Calculated properties

According to HSE06//r²SCAN+rVV10, Au/1T-PtSe2 monolayer (single adatom) (remark: the same calculation in r2SCAN+rVV10 missed its lab check on barriers; the program warned about an electronic state; may depend on the cell and k-mesh) has an adatom migration barrier for hopping in the most favorable direction of 0.199 eV.
At the LAK on r²SCAN geometries level, a Ga atom (bonded to 4 O; 3.27 Å from the defect) at interstitial H (charge +1; as a hydroxyl; nearest metals Ga at 2.3 Å, Ga at 2.6 Å, In at 2.7 Å, Ga at 2.8 Å and In at 3.0 Å) in non-crystalline In–Ga–Zn oxide with [In]:[Ga]:[Zn] = 1:2:1 (remark: such values missed their lab check; a learned potential made the glass) shows a quadrupole interaction constant C_Q of the ⁷¹Ga nucleus of 24.0 MHz.
According to r²SCAN + T-matrix and Boltzmann transport, Pb on In's site in ZnInGaO4 [R3m] (ordered model, charge +1, no free-carrier scattering, 1e20 defects/cm³) (remark: this method missed its lab check on dopants that give free carriers; the real, disordered material conducts heat much less well) has an average inverse relaxation time for phonon-defect scattering at 0.5 THz (mass term only) of 0.011 ns⁻¹, an average inverse relaxation time for phonon-defect scattering at 1 THz (mass term only) of 0.19 ns⁻¹, an average inverse relaxation time for phonon-defect scattering at 1.5 THz (mass term only) of 1.4 ns⁻¹, an average inverse relaxation time for phonon-defect scattering at 2 THz (mass term only) of 19 ns⁻¹, an average inverse relaxation time for phonon-defect scattering at 3 THz (mass term only) of 21 ns⁻¹ and an average inverse relaxation time for phonon-defect scattering at 4 THz (mass term only) of 35 ns⁻¹.
According to harmonic transition-state theory on rev-vdW-DF2, the decomposition of surface-bound SiClF3 to surface-bound SiF3 and Cl on Si-terminated ZrSi2(021) (c < a < b) (remark: this method missed its lab check on barriers; DFT didn't follow the whole path) has a log10 kf(200 °C) in s⁻¹ of 6.0, a log10 kf(300 °C) in s⁻¹ of 7.0, a log10 kf(400 °C) in s⁻¹ of 7.6, a log10(k_rev/s⁻¹) at 300 °C, per site at unit coverages of -5.6 and a log10 of the reactive sticking coefficient at 300 °C of -6.9.
According to DD-RSH-CAM, a silver interstitial (Ag_i) in zincblende aluminum phosphide (remark: a lower state may be missing; this method missed its lab check) has a maximum stable charge state of 1 e and a q_min (lowest stable charge state) of 0.00 e.
According to r2SCAN, near-interface O vacancy in SiO2/GaN(1-100) (a-SiO2 side, 0.7 Å from interface 1, local coordination 1 Ga + 1 Si) (remark: one site in one model; shallow levels aren't counted) has an equilibrium charge state with EF = E_VBM of GaN of 1 e and a stable charge state at the CBM of GaN of 0.00 e.
According to r²SCAN molecular dynamics, the recoil ejection of Ge from the surface of bare (110) surface of rutile GeO2 (outward normal impulse on the germanium atom, bound to the surface via 5 oxygen neighbors and recessed 1.48 Å from the highest atom, 1.07 nm² simulation cell at 0 K) (remark: not checked against measurements) has a threshold recoil energy Eth of 15.4 eV and a ratio of the recoil energy threshold to the removal energy with atoms held fixed of 1.02.
According to r2SCAN, V_O defect in amorphous In-Sb oxide, In/Sb = 5/1 (remark: a learned potential made the glass; probably too shallow; leaves out levels buried in the valence band; some of its traps are shallow in r2SCAN, and may ionise in a larger cell) has a standard deviation among sites of the filled Kohn-Sham defect level, charge state 0 of 0.29 eV.
According to PBE0-D3(BJ)//ωB97X-D3(BJ), the reactant complex of the gas-phase protolysis TiCpCl3 + N2H4 → Ti(NH2NH)CpCl2 + HCl (S = 0) (remark: not checked against measurements) has a ΔH(298 K) relative to separated reactants of -44.6 kJ/mol.
At the ωB97M-V//ωB97X-D3(BJ) level, the gas-phase dissociation Hf(NiPr2)(OMe)3 → Hf(NiPr2)(OMe)2 + OCH3 (remark: not checked against measurements) shows a bond strength (BDE, 0 K) of 5.15 eV.
At the harmonic transition-state theory on rev-vdW-DF2 level, the reaction Rh(PF3)* → Rh* + PF3* on Al/Rh-terminated RhAl(110) precovered with 7.9 P per nm² (1.01 nm² cell) (remark: this method missed its lab check on clean surfaces' barriers; the surface itself rearranges; the layer rearranges into a lower form than its reference; the layer has a lower arrangement that the search missed; counts from the reactant's rearranged layer; the top may be too high, as its layer is in a higher form than the reactant's; the search may have missed a lower arrangement of the layer; the barrier may be too low, as DFT didn't follow the whole path) shows a log10 kf(200 °C) in s⁻¹ of 3.3, a log10 kf(300 °C) in s⁻¹ of 5.1 and a log10 kf(400 °C) in s⁻¹ of 6.4.
According to DD-PBE0 on HSE06 geometries, a pair made of nitrogen replacing oxygen and yttrium replacing hafnium (N_O–Y_Hf) in tetragonal hafnium silicate (HfSiO4) [No. 141] (charge 0, spin 1, about Cs symmetry, nucleus: Y with 7 O at 2.19 to 2.38 Å and 1 N at 2.68 Å, part of the defect, 2.68 Å from the atom with the most spin) has a Voronoi atomic spin population ρ of 0.013 electrons.
According to RPBE on rescaled r²SCAN geometries, the V_Si–Br complex in orthorhombic rhodium silicide (RhSi) [No. 62] (remark: not checked against measurements; the lowest interstitial has a host atom off its site, which may take a high barrier to reach; the small cell strains the interstitial, raising its energy) has a common logarithm of the vacancy content per matrix atom that puts half of the Br in Br–vacancy complexes at 100 °C of -65.7, a common logarithm of the vacancy content per matrix atom that puts half of the Br in Br–vacancy complexes at 400 °C of -36.3 and a common logarithm of the vacancy content per matrix atom that puts half of the Br in Br–vacancy complexes at 800 °C of -22.7.
According to r2SCAN, a Ga atom (bonded to 4 O; 3.48 Å from the defect) at an O vacancy (charge +2; the missing O was bonded to 3 Ga; nearest metals Ga at 1.8 Å, Ga at 2.1 Å, Ga at 2.8 Å, In at 3.1 Å and Ga at 3.5 Å) in a-InGaO (In:Ga = 1:2) (remark: such values missed their lab check; a learned potential made the glass) has a quadrupole interaction constant C_Q of the ⁷¹Ga nucleus of 19.9 MHz and a quadrupolar asymmetry parameter ηQ of 0.57.
According to RPBE//r²SCAN+rVV10, the reaction Sb2(g) → Sb2* (adsorption of a growth species) on c(4×4)β reconstruction of clean AlAs(001) (1.28 nm² supercell) (remark: not checked against measurements; a bond of the slab itself opens; includes a rearrangement of the surface) has an E_adsorption (negative means bound) of -0.84 eV.
At the PBEsol level, a single Zn adatom on W(211) shows a d_min(adatom–W) at the saddle point of the lowest-energy hopping path of 2.64 Å, a saddle-point height over the outermost atom of the clean surface, lowest-energy hopping path of 1.41 Å, a Bader charge at the saddle point of the lowest-barrier hop of -0.02 e and an absolute Hirshfeld spin moment of the adatom at the saddle point of the easiest hop of 0.00 μ_B.
According to optB88-vdW//rev-vdW-DF2, Rh(100) with adsorbed CCF3 (remark: the same calculation in rev-vdW-DF2 missed its lab check) has an E_f [CH4(g)/HF(g)/H2(g) reference] of 2.65 eV.
At the HSE06-D3(BJ)//r²SCAN+rVV10 level, the ligand transfer F* + BCl3 → Cl* + BFCl2, which hands Cl to a top Hf atom (originally bonded to 6 F) on HfF4(100) (1.52 nm² cell) (remark: r2SCAN+rVV10 missed its lab check on barriers; a more strongly bound state lies off this path) shows an overall activation energy with desorption included, taken as the largest climb from any state to a later one of 0.27 eV.
At the PBEsol ΔSCF on r²SCAN+rVV10 geometries level, a surface O atom (bonded to 4 Zn; 0.1 Å below the adsorbate-free surface's top heavy atom) beside the adsorbed product of the step WF6 → WF5* + F* on clean wurtzite ZnO(10-10) (surface concentration Γ = 0.75 nm⁻²) (remark: its lab check passed, but had no case like this; the product may have lower forms) shows an O 1s BE (vs. E_vac of the adsorbate-free surface, one-point calibration to experiment) of 535.28 eV and a XPS chemical shift of O 1s from the substrate component of -0.34 eV.
At the r2SCAN level, a Ga atom (bonded to 5 O; 3.94 Å from the defect) at an O vacancy with one H 3.9 Å away (charge -1; as H on metal; the missing O was bonded to 2 Ga and 2 Zn; the metals nearest to the vacant site are Ga at 1.4 Å, Ga at 1.7 Å, Ga at 2.1 Å, Ga at 3.0 Å and Ga at 3.6 Å) in a-GaZnO (Ga:Zn = 5:1) (remark: not checked against measurements; a learned potential made the glass; metals trap two of the electrons; without the cell's charged background, about 0.2 eV higher per unit of positive charge; with the core hole its sign may differ) shows a Ga 1s binding energy shift without final-state effects, relative to the Ga average in the defect-free film of -0.15 eV and an initial-state chemical shift of the Ga 1s XPS binding energy from the same atom's defect-free value of -0.01 eV.
According to LC-ωPBE-D3(BJ)/SMD//B3LYP-D4, neutral aqueous hydrolysis of SiF3–OSi(OH)F2 (a cluster mimicking SiO2) at the Si–O bond (extra explicit H2O: 3, medium: pure water, mechanism: associative) (remark: this method missed its lab check) has a Gibbs free energy change from the separated reactants to the product complex at 25 °C of 0.1 kJ/mol.
According to r²SCAN+rVV10, pyridine adsorbed on AlN(10-10), with one NH2 on each top Al and one H on each top N (undissociated, 1.08 molecules/nm²) has a min. d(H···N), H-bond with surface N-H as the donor of 2.28 Å.
At the optB88-vdW//rev-vdW-DF2 level, the reaction Ru(chd)(CO)3* → Ru(chd)(CO)2* + CO* on Al-terminated RuAl(100) precovered with 4.3 C2H5 per nm² (1.61 nm² cell, chd: 1,3-cyclohexadiene) (remark: the same calculation in rev-vdW-DF2 missed its lab check on clean surfaces' barriers; the saddle has no imaginary mode on a rigid slab; DFT didn't follow the whole path) shows a barrier height from the adsorbed reactant to the transition state of 1.29 eV, a transition-state energy relative to the gas-phase reactant of 0.38 eV and a change in transition-state energy from the clean surface, with both energies relative to the gas of 1.43 eV.
At the HSE06-D3(BJ)//r²SCAN+rVV10 level, the reaction CrCl2* + F* + SiCl4(g) → CrCl3* + SiFCl3(g) at a top Cr atom (originally bonded to 5 F) on fivefold site on the (01-12) surface of CrF3 (1.27 nm² surface cell) (remark: not checked against measurements; a state may be metastable) shows a reaction energy of the ligand's uptake of 0.82 eV.
According to r2SCAN, a Zn atom (bonded to 4 O; 3.58 Å from the defect) at an O vacancy (charge +2; the missing O was bonded to 1 In and 2 Zn; nearest metals Zn at 2.0 Å, In at 2.1 Å, Zn at 2.4 Å, Zn at 3.4 Å and Zn at 3.4 Å) in a-InZnO (In:Zn = 1:1) (remark: not checked against measurements; a learned potential made the glass; includes a lasting rearrangement of the glass; without the cell's charged background, about 0.2 eV higher per unit of positive charge; with the core hole its sign may differ) has a Zn 1s binding energy shift without final-state effects, relative to the Zn average in the defect-free film of 0.08 eV and an initial-state chemical shift of the Zn 1s XPS binding energy from the same atom's defect-free value of -0.02 eV.
At the PBEsol on r²SCAN geometries level, substitutional V on the Mo site in amorphous MoN (site-averaged) (remark: not checked against measurements; a learned potential made the glass) shows a substitutional formation energy referenced to bulk V and bulk Mo of -1.10 eV.
According to r2SCAN, an unsupported 1.75-nm-thick nanosheet with (001) faces, made of orthorhombic dinickel silicide (Ni2Si) [No. 62] (30-atomic-layer slab, Ni-terminated on both sides, unrelaxed spacing of 0.64 Å to the subsurface Si layer, T = 300 K, transport along [010], projected onto atomic spheres) has a ballistic conductance projected onto layer 7 from the top (Ni), normalised to the total of 5.0 %, a ballistic conductance projected onto layer 8 from the top (Si), normalised to the total of 0.7 %, a ballistic conductance projected onto layer 9 from the top (Ni), normalised to the total of 4.6 %, a ballistic conductance projected onto layer 10 from the top (Ni), normalised to the total of 4.6 %, a ballistic conductance projected onto layer 11 from the top (Si), normalised to the total of 0.7 % and a ballistic conductance projected onto layer 12 from the top (Ni), normalised to the total of 4.7 %.
At the optB88-vdW//rev-vdW-DF2 level, the elementary step H2O2(ad) → OOH(ad) + H(ad) on acac-modified Ir(111) (ligand density 3.1 nm⁻²) (1.61 nm² cell, acac: acetylacetonate) (remark: the same calculation in rev-vdW-DF2 missed its lab check on clean surfaces' barriers; the layer has a lower arrangement that the search missed; the search may have missed a lower arrangement of the layer) shows a barrier height from the adsorbed reactant to the transition state of 0.54 eV.
According to r²SCAN molecular dynamics, a primary knock-on nitrogen atom in disilicon dinitride oxide (Si2N2O) (sinoite structure, c < b < a, PKA bonded to 3 Si, 200-atom supercell, 0 K, recoil along [0.71 -0.33 1], 32° from the direction to a bonded neighbor, impact parameter 0.9 Å with the Si atom 1.4 Å ahead, single trajectory, PKA energy 29.7 eV) has a number of nitrogen vacancies remaining of 1, a number of oxygen vacancies remaining of 0.00, a number of silicon vacancies remaining of 0.00, a number of displaced atoms remaining (interstitial, off-site or antisite) of 2, a number of same-species replacements of 0.00 and a final displacement of the primary knock-on atom of 5.6 Å.
At the r²SCAN+rVV10 level, the band of the umbrella of CH3 bonded to N (4 modes per cell) at the reacting site after the step Hf-O-H* + SiH(NMe2)3 → Hf-O-SiH(NMe2)2* + HNMe2 (earlier: HfCl4 binds at O-H and loses Cl as HCl, then H2O replaces the grafted group's Cl with OH, releasing HCl (three times)) on SiO2(101) (α-cristobalite, 4.9 single silanols/nm²) (cell area 1.6 nm²) (remark: such values missed their lab check in r2SCAN+rVV10; the product may have lower forms) shows a harmonic wavenumber of the lowest mode in the band of 1429 1/cm and a ν̃_harm of the band's highest-wavenumber component of 1462 1/cm.
At the optB88-vdW//rev-vdW-DF2 level, Ru(cyclo[CH2CHCHCHCHCH]) adsorbed on Ru(0001) precovered with 3.9 CO per nm² (surface cell area 1.02 nm²) (remark: the same calculation in rev-vdW-DF2 missed its lab check on clean surfaces; it binds differently on the clean surface) shows an adsorption energy relative to that on the clean surface (positive = destabilized) of -0.05 eV.
At the TASK level, V_As near the HfO2/GaAs(001) interface (Ga-terminated GaAs) (distance into GaAs from interface 1 of 4.7 Å, interface 1 being the upper (001) face of GaAs with cation termination, against HfO2, neighbours 4 Ga) (remark: one site in one model; a metastable level in HSE06; not converged with the cell's size; the same calculation in HSE06 missed its lab check) shows a (0/-1) charge transition level above the VBM of GaAs of 0.66 eV.